{"compound": "triclinic BiRhSn6Ge16O48", "space_group": "P1", "method": "r²SCANh", "total magnetic moment per atom [Bohr magnetons per atom]": 0.00}
{"compound": "MoTc7As15Te", "space_group": "Pm", "method": "optB88-vdW", "total magnetic moment per atom [Bohr magnetons per atom]": 0.00}
{"compound": "orthorhombic CdInAsTe", "space_group": "Pmn21", "method": "DFT (r2SCAN)", "total magnetic moment per atom [Bohr magnetons per atom]": 0.00}
{"compound": "monoclinic HgZn2Be2S5", "space_group": "P2/c", "method": "r²SCAN+rVV10", "total magnetic moment per atom [Bohr magnetons per atom]": 0.00}
{"compound": "V4WSi3", "space_group": "I4/mcm", "method": "DFT (r2SCAN)", "total magnetic moment per atom [Bohr magnetons per atom]": 0.00}
{"compound": "monoclinic K3La2V3O12", "space_group": "C2/c", "method": "DFT (r2SCAN)", "total magnetic moment per atom [Bohr magnetons per atom]": 0.00}
{"compound": "monoclinic ordered MnO3Br0.0625Cl0.9375", "space_group": "Pm", "method": "HSE06+D3", "total magnetic moment per atom [Bohr magnetons per atom]": 0.00}
{"compound": "orthorhombic Ta5Si11", "space_group": "C222", "method": "DFT (r2SCAN)", "total magnetic moment per atom [Bohr magnetons per atom]": 0.00}
{"compound": "orthorhombic ZnAl8As6Se4", "space_group": "C222", "method": "r²SCAN+rVV10", "total magnetic moment per atom [Bohr magnetons per atom]": 0.00}
{"compound": "trigonal LiW4Si9P15", "space_group": "P-3m1", "method": "r²SCAN+rVV10", "total magnetic moment per atom [Bohr magnetons per atom]": 0.00}
{"compound": "trigonal PbGa3Te3I2", "space_group": "P3m1", "method": "r²SCAN+rVV10", "total magnetic moment per atom [Bohr magnetons per atom]": 0.00}
{"compound": "triclinic Fe6AlMoP8Se8", "space_group": "P1", "method": "r²SCANh", "total magnetic moment per atom [Bohr magnetons per atom]": 0.04}
{"compound": "triclinic Hg5(SO4)S4", "space_group": "P1", "method": "r²SCAN+rVV10", "total magnetic moment per atom [Bohr magnetons per atom]": 0.00}
{"compound": "hexagonal Ag3Al2C", "space_group": "P63/mmc", "method": "DFT (r2SCAN)", "total magnetic moment per atom [Bohr magnetons per atom]": 0.00}
{"compound": "Li10Mg2O7", "space_group": "C2/m", "method": "hybrid DFT (HSE06)", "total magnetic moment per atom [Bohr magnetons per atom]": 0.00}
{"compound": "triclinic RbHTe2O6F2", "space_group": "P1", "method": "r²SCAN+rVV10", "total magnetic moment per atom [Bohr magnetons per atom]": 0.00}
{"compound": "orthorhombic SrCa2Sn2O7", "space_group": "Cmc21", "method": "r²SCAN+rVV10", "total magnetic moment per atom [Bohr magnetons per atom]": 0.00}
{"compound": "triclinic Tm2Hf2O7", "space_group": "P1", "method": "hybrid DFT (HSE06)", "remark": "4f moments left out", "total magnetic moment per atom [Bohr magnetons per atom]": 0.00}
{"compound": "calcium titanate-type MgAl2O4", "method": "hybrid DFT (HSE06)", "total magnetic moment per atom [Bohr magnetons per atom]": 0.00}
{"compound": "monoclinic NiTh2S4", "space_group": "P21", "method": "DFT (r2SCAN)", "total magnetic moment per atom [Bohr magnetons per atom]": 0.00}
{"compound": "monoclinic PtTa2O7", "space_group": "C2/c", "method": "DFT (r2SCAN)", "total magnetic moment per atom [Bohr magnetons per atom]": 0.00}
{"compound": "rhombohedral Li2ZnF4", "space_group": "R-3", "method": "DFT (r2SCAN)", "total magnetic moment per atom [Bohr magnetons per atom]": 0.00}
{"compound": "tetragonal AgPb3F8", "space_group": "P4/mbm", "method": "HSE06+D3", "total magnetic moment per atom [Bohr magnetons per atom]": 0.00}
{"compound": "cubic NiGa2", "space_group": "Im-3m", "method": "DFT (r2SCAN)", "total magnetic moment per atom [Bohr magnetons per atom]": 0.00}
{"compound": "Nb3V5O20", "space_group": "P4", "method": "DFT (r2SCAN)", "total magnetic moment per atom [Bohr magnetons per atom]": 0.00}
{"compound": "orthorhombic Ba2CeCdO5", "space_group": "Ima2", "method": "DFT (r2SCAN)", "total magnetic moment per atom [Bohr magnetons per atom]": 0.00}
{"compound": "trigonal Al3BC", "space_group": "P3m1", "method": "DFT (r2SCAN)", "total magnetic moment per atom [Bohr magnetons per atom]": 0.00}
{"compound": "orthorhombic Hf3O3N2", "space_group": "Cmcm", "method": "DFT (r2SCAN)", "total magnetic moment per atom [Bohr magnetons per atom]": 0.00}
{"compound": "orthorhombic AgCrO4", "space_group": "Cmcm", "method": "r²SCAN+U", "total magnetic moment per atom [Bohr magnetons per atom]": 0.00}
{"compound": "hexagonal CsY2Te3", "space_group": "P63/mmc", "method": "r²SCAN+rVV10", "total magnetic moment per atom [Bohr magnetons per atom]": 0.00}
{"compound": "LiMg14InS16", "space_group": "I4/mmm", "method": "hybrid DFT (HSE06)", "total magnetic moment per atom [Bohr magnetons per atom]": 0.00}
{"compound": "rhombohedral RaB2O4", "space_group": "R-3", "method": "r²SCAN+rVV10", "total magnetic moment per atom [Bohr magnetons per atom]": 0.00}